Simulation summary

Q: What does LDA give for GaInSbAs (No. 156)?
A: The average DOS within approximately ±0.2 eV of the Fermi level is 0.106 states/eV per atom.

Task: estimate the LDA result for Cd$_{3}$PBi (No. 67).
Answer: average DOS within approximately ±0.2 eV of the Fermi level 0.377 states/eV per atom